Calculated properties

(cyclopentadienyl)trimethoxohafnium adsorbed on a full inhibitor layer of butanethiol (bound by BuSH → C4H9S* + ½ H2; 6.1 per nm²) on bare Cu(111) (1.48 nm² cell) was studied in r2SCAN+rVV10, where its minimum molecule–inhibitor H–H distance equals 2.31 Å, its vertical distance of the precursor's Hf above the undisturbed layer's highest heavy atom equals 3.9 Å and its adsorbate net charge from Bader analysis equals 0.00 e.